Ti4In [Immm]; r2SCAN+SOC; density of states within about 0.2 eV of the Fermi energy: 1.023 states/eV per atom
orthorhombic Sr-La-In compound SrLa5In6 [Immm]; DFT-HSE06; density of states within about 0.4 eV of the Fermi energy: 0.502 states/eV per atom